Calculated properties

DFT (r2SCAN) gives an O atom (bonded to 2 Ga and 2 Zn; 2.73 Å from the defect) at an O vacancy holding one H (charge +1; as H on metal; the missing O was bonded to 2 Ga and 1 Zn; nearest metals Ga at 1.6 Å, Zn at 1.9 Å, Ga at 2.1 Å, Zn at 3.4 Å and Zn at 3.7 Å) in amorphous Ga-Zn mixed oxide with a molar Ga-to-Zn ratio of 2:1 (remark: not checked against measurements; a learned potential made the glass; without the cell's charged background, about 0.2 eV higher per unit of positive charge; with the core hole its sign may differ) an initial-state O 1s binding-energy shift (relative to its element's mean in the defect-free film) of 0.06 eV and an initial-state O 1s binding-energy shift (relative to the same atom without the defect) of -0.27 eV. DFT (r2SCAN) predicts that an O atom (bonded to 3 Ga; 3.29 Å from the defect) at interstitial H (charge +1; as a hydroxyl; nearest metals Ga at 2.5 Å, Ga at 2.5 Å, Ga at 2.8 Å, Ga at 2.8 Å and In at 3.0 Å) in amorphous In-Ga-Zn oxide (In:Ga:Zn = 1:4:1) (remark: not checked against measurements; a learned potential made the glass; without the cell's charged background, about 0.2 eV higher per unit of positive charge; with the core hole its sign may differ) has an initial-state O 1s binding-energy shift (relative to its element's mean in the defect-free film) of 0.38 eV and an initial-state O 1s binding-energy shift (relative to the same atom without the defect) of 0.08 eV. DFT (r2SCAN) gives an O atom (of a hydroxyl; neighbours In at 2.22 Å (which has 6 O), In at 2.25 Å (6 O), In at 2.37 Å (6 O); H at 0.983 Å; 0.98 Å from the defect) at interstitial H (charge +1; as a hydroxyl; nearest metals In at 2.7 Å, In at 2.8 Å, Zn at 2.8 Å, In at 2.9 Å and In at 3.1 Å) in amorphous In-Zn mixed oxide with a molar In-to-Zn ratio of 2:1 (remark: not checked against measurements; a learned potential made the glass; without the cell's charged background, about 0.2 eV higher per unit of positive charge; with the core hole its sign may differ) an initial-state O 1s binding-energy shift (relative to its element's mean in the defect-free film) of 0.69 eV and an initial-state O 1s binding-energy shift (relative to the same atom without the defect) of 0.95 eV. DFT (r2SCAN) gives an O atom (bonded to 2 In and 1 Ga; 3.19 Å from the defect) at an O vacancy (charge 0; the missing O was bonded to 3 In and 1 Ga; nearest metals In at 1.7 Å, In at 2.0 Å, In at 2.4 Å, Ga at 2.4 Å and Ga at 3.4 Å) in amorphous In-Ga mixed oxide with a molar In-to-Ga ratio of 1:1 (remark: not checked against measurements; a learned potential made the glass; with the core hole its sign may differ) an initial-state O 1s binding-energy shift (relative to its element's mean in the defect-free film) of 0.03 eV and an initial-state O 1s binding-energy shift (relative to the same atom without the defect) of -0.18 eV. DFT (r2SCAN) predicts that an O atom (bonded to 1 Ga and 3 Zn; 3.36 Å from the defect) at interstitial H (charge -1; as H on metal; nearest metals Zn at 1.6 Å, Ga at 2.6 Å, Zn at 2.7 Å, Zn at 3.0 Å and Ga at 3.0 Å) in amorphous Ga-Zn mixed oxide with a molar Ga-to-Zn ratio of 1:5 (remark: not checked against measurements; a learned potential made the glass; usually not the lowest form at this charge; includes a lasting rearrangement of the glass; without the cell's charged background, about 0.2 eV higher per unit of positive charge; with the core hole its sign may differ) has an initial-state O 1s binding-energy shift (relative to its element's mean in the defect-free film) of -0.30 eV and an initial-state O 1s binding-energy shift (relative to the same atom without the defect) of -0.17 eV. DFT (r2SCAN) gives an O atom (bonded to 3 In and 1 Ga; 3.70 Å from the defect) at an O vacancy (charge +2; the missing O was bonded to 4 In; nearest metals In at 2.2 Å, In at 2.3 Å, In at 2.3 Å, In at 2.5 Å and In at 3.6 Å) in amorphous In-Ga mixed oxide with a molar In-to-Ga ratio of 2:1 (remark: not checked against measurements; a learned potential made the glass; without the cell's charged background, about 0.2 eV higher per unit of positive charge; with the core hole its sign may differ) an initial-state O 1s binding-energy shift (relative to its element's mean in the defect-free film) of 0.12 eV and an initial-state O 1s binding-energy shift (relative to the same atom without the defect) of 0.11 eV. DFT (r2SCAN) predicts that an O atom (bonded to 1 In, 2 Ga and 1 Zn; 3.08 Å from the defect) at interstitial H (charge +1; as a hydroxyl; nearest metals Ga at 2.3 Å, In at 2.6 Å, In at 2.8 Å, Ga at 3.1 Å and In at 3.2 Å) in amorphous In-Ga-Zn-O (In:Ga:Zn = 2:1:1) (remark: not checked against measurements; a learned potential made the glass; includes a lasting rearrangement of the glass; without the cell's charged background, about 0.2 eV higher per unit of positive charge; with the core hole its sign may differ) has an initial-state O 1s binding-energy shift (relative to its element's mean in the defect-free film) of 0.82 eV and an initial-state O 1s binding-energy shift (relative to the same atom without the defect) of -0.10 eV. DFT (r2SCAN) gives an O atom (bonded to 3 Ga; 2.59 Å from the defect) at an O vacancy holding one H (charge +1; as H on metal; the missing O was bonded to 2 In and 2 Ga; nearest metals In at 2.1 Å, Ga at 2.2 Å, Ga at 2.4 Å, In at 2.5 Å and Zn at 2.9 Å) in amorphous In-Ga-Zn-O (In:Ga:Zn = 2:3:1) (remark: not checked against measurements; a learned potential made the glass; without the cell's charged background, about 0.2 eV higher per unit of positive charge; with the core hole its sign may differ) an initial-state O 1s binding-energy shift (relative to its element's mean in the defect-free film) of 0.28 eV and an initial-state O 1s binding-energy shift (relative to the same atom without the defect) of 0.12 eV. DFT (r2SCAN) predicts that an O atom (bonded to 3 In; 3.23 Å from the defect) at an O vacancy with one H 2.4 Å away (charge -1; as H on metal; the missing O was bonded to 2 In, 1 Ga and 1 Zn; the metals nearest to the vacant site are In at 1.5 Å, In at 1.8 Å, Zn at 2.6 Å, Ga at 2.9 Å and Zn at 3.7 Å) in amorphous In-Ga-Zn-O (In:Ga:Zn = 5:1:3) (remark: not checked against measurements; a learned potential made the glass; it may ionize in a larger cell; metals trap two of the electrons, and in HSE06 such forms are almost never as stable as charge +1; without the cell's charged background, about 0.2 eV higher per unit of positive charge; with the core hole its sign may differ) has an initial-state O 1s binding-energy shift (relative to its element's mean in the defect-free film) of -0.67 eV and an initial-state O 1s binding-energy shift (relative to the same atom without the defect) of -0.26 eV. DFT (r2SCAN) predicts that an O atom (bonded to 2 In and 1 Ga; to 2 In, 1 Ga and 1 Zn without the defect; 2.79 Å from the defect) at an O vacancy holding one H (charge -1; as H on metal; the missing O was bonded to 3 In and 1 Ga; nearest metals Ga at 1.8 Å, In at 2.2 Å, In at 2.4 Å, In at 2.5 Å and Ga at 3.4 Å) in amorphous In-Ga-Zn oxide (In:Ga:Zn = 2:1:2) (remark: not checked against measurements; a learned potential made the glass; it may ionize in a larger cell; metals trap two of the electrons, and in HSE06 such forms are almost never as stable as charge +1; without the cell's charged background, about 0.2 eV higher per unit of positive charge; with the core hole its sign may differ) has an initial-state O 1s binding-energy shift (relative to its element's mean in the defect-free film) of -0.33 eV and an initial-state O 1s binding-energy shift (relative to the same atom without the defect) of -0.33 eV. DFT (r2SCAN) predicts that an O atom (neighbours Ga at 1.94 Å (which has 4 O), Ga at 2.12 Å (5 O), In at 2.15 Å (6 O), In at 2.30 Å (4 O); 2.18 Å from the defect) at an O vacancy with one H 3.5 Å away (charge -1; as H on metal; the missing O was bonded to 1 In and 2 Ga; the metals nearest to the vacant site are In at 1.5 Å, Ga at 1.7 Å, In at 2.6 Å, Ga at 2.9 Å and Ga at 3.2 Å) in amorphous In-Ga-Zn-O (In:Ga:Zn = 1:2:1) (remark: not checked against measurements; a learned potential made the glass; metals trap two of the electrons, and in HSE06 such forms are almost never as stable as charge +1; without the cell's charged background, about 0.2 eV higher per unit of positive charge; with the core hole its sign may differ) has an initial-state O 1s binding-energy shift (relative to its element's mean in the defect-free film) of -0.98 eV and an initial-state O 1s binding-energy shift (relative to the same atom without the defect) of -1.02 eV. DFT (r2SCAN) gives an O atom (bonded to 1 In and 2 Zn; 3.78 Å from the defect) at two interstitial H from a split H2 (charge 0; as one H on metal and a hydroxyl; the metals nearest to either H are Zn at 1.6 Å, Zn at 2.4 Å, Zn at 2.4 Å, Zn at 2.5 Å and In at 2.6 Å) in amorphous In-Zn oxide (In:Zn = 1:2) (remark: not checked against measurements; a learned potential made the glass; with the core hole its sign may differ) an initial-state O 1s binding-energy shift (relative to its element's mean in the defect-free film) of -0.29 eV and an initial-state O 1s binding-energy shift (relative to the same atom without the defect) of 0.02 eV. DFT (r2SCAN) gives an O atom (bonded to 3 Ga; 2.76 Å from the defect) at an O vacancy holding one H (charge -1; as H on metal; the missing O was bonded to 3 Ga; nearest metals Ga at 1.7 Å, Ga at 1.9 Å, Ga at 2.1 Å, Ga at 3.1 Å and Ga at 3.3 Å) in amorphous form of Ga2O3 (remark: not checked against measurements; a learned potential made the glass; metals trap two of the electrons; includes a lasting rearrangement of the glass; without the cell's charged background, about 0.2 eV higher per unit of positive charge; with the core hole its sign may differ) an initial-state O 1s binding-energy shift (relative to its element's mean in the defect-free film) of 0.50 eV and an initial-state O 1s binding-energy shift (relative to the same atom without the defect) of -0.15 eV. DFT (r2SCAN) predicts that an O atom (bonded to 3 Ga; 3.38 Å from the defect) at interstitial H (charge -1; as H on metal; nearest metals Ga at 1.6 Å, Ga at 1.8 Å, Ga at 2.9 Å, Ga at 3.1 Å and In at 3.2 Å) in amorphous In-Ga mixed oxide with a molar In-to-Ga ratio of 1:2 (remark: not checked against measurements; a learned potential made the glass; usually not the lowest form at this charge; includes a lasting rearrangement of the glass; without the cell's charged background, about 0.2 eV higher per unit of positive charge; with the core hole its sign may differ) has an initial-state O 1s binding-energy shift (relative to its element's mean in the defect-free film) of -0.10 eV and an initial-state O 1s binding-energy shift (relative to the same atom without the defect) of -0.11 eV. DFT (r2SCAN) predicts that an O atom (bonded to 2 In and 1 Ga; to 2 In and 2 Ga without the defect; 3.26 Å from the defect) at an O vacancy (charge 0; the missing O was bonded to 2 In and 2 Zn; nearest metals In at 1.6 Å, In at 1.8 Å, Zn at 2.3 Å, Zn at 2.5 Å and Zn at 3.2 Å) in amorphous In-Ga-Zn oxide (In:Ga:Zn = 3:1:1) (remark: not checked against measurements; a learned potential made the glass; includes a lasting rearrangement of the glass; with the core hole its sign may differ) has an initial-state O 1s binding-energy shift (relative to its element's mean in the defect-free film) of -0.19 eV and an initial-state O 1s binding-energy shift (relative to the same atom without the defect) of 0.17 eV. DFT (r2SCAN) predicts that an O atom (bonded to 1 In and 3 Zn; 3.58 Å from the defect) at interstitial H (charge +1; as a hydroxyl; nearest metals Zn at 2.4 Å, Zn at 2.5 Å, Zn at 2.6 Å, Ga at 2.9 Å and Zn at 3.2 Å) in amorphous In-Ga-Zn-O (In:Ga:Zn = 2:1:3) (remark: not checked against measurements; a learned potential made the glass; includes a lasting rearrangement of the glass; without the cell's charged background, about 0.2 eV higher per unit of positive charge; with the core hole its sign may differ) has an initial-state O 1s binding-energy shift (relative to its element's mean in the defect-free film) of 0.34 eV and an initial-state O 1s binding-energy shift (relative to the same atom without the defect) of -0.17 eV. DFT (r2SCAN) predicts that an O atom (bonded to 3 Ga; 3.56 Å from the defect) at an O vacancy (charge +2; the missing O was bonded to 1 In and 2 Ga; nearest metals Ga at 2.1 Å, Ga at 2.3 Å, In at 2.4 Å, Ga at 3.1 Å and Ga at 3.2 Å) in amorphous In-Ga mixed oxide with a molar In-to-Ga ratio of 1:5 (remark: not checked against measurements; a learned potential made the glass; includes a lasting rearrangement of the glass; without the cell's charged background, about 0.2 eV higher per unit of positive charge; with the core hole its sign may differ) has an initial-state O 1s binding-energy shift (relative to its element's mean in the defect-free film) of 0.16 eV and an initial-state O 1s binding-energy shift (relative to the same atom without the defect) of -0.28 eV. DFT (r2SCAN) predicts that an O atom (bonded to 2 In and 2 Zn; 2.82 Å from the defect) at interstitial H (charge -1; as H on metal; nearest metals Zn at 1.7 Å, Zn at 1.7 Å, Zn at 2.1 Å, In at 3.4 Å and Zn at 3.5 Å) in amorphous In-Zn mixed oxide with a molar In-to-Zn ratio of 1:1 (remark: not checked against measurements; a learned potential made the glass; usually not the lowest form at this charge; includes a lasting rearrangement of the glass; without the cell's charged background, about 0.2 eV higher per unit of positive charge; with the core hole its sign may differ) has an initial-state O 1s binding-energy shift (relative to its element's mean in the defect-free film) of 0.09 eV and an initial-state O 1s binding-energy shift (relative to the same atom without the defect) of 0.18 eV. DFT (r2SCAN) predicts that an O atom (bonded to 2 Ga and 2 Zn; 2.89 Å from the defect) at interstitial H (charge -1; as H on metal; nearest metals Ga at 1.5 Å, Zn at 2.2 Å, Ga at 2.7 Å, Ga at 3.0 Å and Ga at 3.3 Å) in amorphous Ga-Zn mixed oxide with a molar Ga-to-Zn ratio of 5:1 (remark: not checked against measurements; a learned potential made the glass; usually not the lowest form at this charge; includes a lasting rearrangement of the glass; without the cell's charged background, about 0.2 eV higher per unit of positive charge; with the core hole its sign may differ) has an initial-state O 1s binding-energy shift (relative to its element's mean in the defect-free film) of -0.27 eV and an initial-state O 1s binding-energy shift (relative to the same atom without the defect) of 0.19 eV. DFT (r2SCAN) gives an O atom (bonded to 1 In, 1 Ga and 2 Zn; 2.82 Å from the defect) at an O vacancy (charge +2; the missing O was bonded to 1 In, 1 Ga and 2 Zn; nearest metals Ga at 2.3 Å, Zn at 2.3 Å, Zn at 2.5 Å, In at 2.6 Å and Zn at 3.1 Å) in amorphous In-Ga-Zn-O (In:Ga:Zn = 3:2:1) (remark: not checked against measurements; a learned potential made the glass; without the cell's charged background, about 0.2 eV higher per unit of positive charge; with the core hole its sign may differ) an initial-state O 1s binding-energy shift (relative to its element's mean in the defect-free film) of 0.57 eV and an initial-state O 1s binding-energy shift (relative to the same atom without the defect) of 0.36 eV. DFT (r2SCAN) gives an O atom (bonded to 1 In, 1 Ga and 1 Zn; 3.48 Å from the defect) at an O vacancy with one H 3.7 Å away (charge -1; as H on metal; the missing O was bonded to 1 In and 2 Zn; the metals nearest to the vacant site are In at 1.7 Å, Zn at 1.8 Å, Zn at 1.9 Å, Zn at 2.5 Å and Zn at 3.2 Å) in low-density non-crystalline InGaZnO4 (mass density 5.24 g/cm³) (remark: not checked against measurements; a learned potential made the glass; metals trap two of the electrons, and in HSE06 such forms are almost never as stable as charge +1; without the cell's charged background, about 0.2 eV higher per unit of positive charge; with the core hole its sign may differ) an initial-state O 1s binding-energy shift (relative to its element's mean in the defect-free film) of -0.47 eV and an initial-state O 1s binding-energy shift (relative to the same atom without the defect) of 0.03 eV. DFT (r2SCAN) predicts that an O atom (bonded to 4 In; 3.43 Å from the defect) at an O vacancy holding one H (charge -1; as H on metal; the missing O was bonded to 3 In; nearest metals In at 1.7 Å, In at 1.9 Å, In at 2.3 Å, Zn at 3.0 Å and In at 3.8 Å) in amorphous In-Zn mixed oxide with a molar In-to-Zn ratio of 5:1 (remark: not checked against measurements; a learned potential made the glass; it may ionize in a larger cell; metals trap two of the electrons, and in HSE06 such forms are almost never as stable as charge +1; without the cell's charged background, about 0.2 eV higher per unit of positive charge; with the core hole its sign may differ) has an initial-state O 1s binding-energy shift (relative to its element's mean in the defect-free film) of -0.07 eV and an initial-state O 1s binding-energy shift (relative to the same atom without the defect) of -0.10 eV. DFT (r2SCAN) predicts that an O atom (bonded to 4 Zn; 3.50 Å from the defect) at interstitial H (charge +1; as a hydroxyl; nearest metals Ga at 2.4 Å, Ga at 2.5 Å, Zn at 2.8 Å, In at 3.4 Å and Zn at 3.5 Å) in amorphous In-Ga-Zn-O (In:Ga:Zn = 1:3:6) (remark: not checked against measurements; a learned potential made the glass; without the cell's charged background, about 0.2 eV higher per unit of positive charge; with the core hole its sign may differ) has an initial-state O 1s binding-energy shift (relative to its element's mean in the defect-free film) of -0.32 eV and an initial-state O 1s binding-energy shift (relative to the same atom without the defect) of 0.13 eV. DFT (r2SCAN) gives an O atom (bonded to 3 In; 3.33 Å from the defect) at interstitial H (charge -1; as a hydroxyl; nearest metals In at 2.4 Å, In at 2.7 Å, In at 2.8 Å, Ga at 2.9 Å and In at 3.4 Å) in amorphous In-Ga-Zn-O (In:Ga:Zn = 10:1:1) (remark: not checked against measurements; a learned potential made the glass; the structure isn't a minimum in HSE06; it may ionize in a larger cell; metals trap two of the electrons, and in HSE06 such forms are almost never as stable as charge +1; includes a lasting rearrangement of the glass; without the cell's charged background, about 0.2 eV higher per unit of positive charge; with the core hole its sign may differ) an initial-state O 1s binding-energy shift (relative to its element's mean in the defect-free film) of -0.60 eV and an initial-state O 1s binding-energy shift (relative to the same atom without the defect) of 0.01 eV.